DFT results

formula & space group & case & functional & remark & result \\
\hline
W$_3$VC$_4$ (tungsten vanadium carbide) & P$\bar{6}$m2, hexagonal & - & mBEEF & - & density of states within about 0.2 eV of the Fermi level 0.380 states/eV per atom \\
In$_3$AuSb$_4$ (indium gold antimonide) & I$\bar{4}$2m, tetragonal & - & r2SCAN & - & density of states within about 0.2 eV of the Fermi level 0.504 states/eV per atom \\
HfS & I41md & - & r2SCAN & - & lattice constant a 3.398 Å; lattice constant c 11.85 Å; density 10.22 g/cm³; mean distance to the nearest neighbour 2.598 Å; shortest distance from Hf to its first shell of neighbours 2.598 Å; longest distance from Hf to its first shell of neighbours 2.605 Å \\
intermetallic BaAgZn$_2$Ga & Imm2, orthorhombic & at 1 GPa & r2SCAN & without LO-TO splitting & highest zone-center phonon 176 cm-1 \\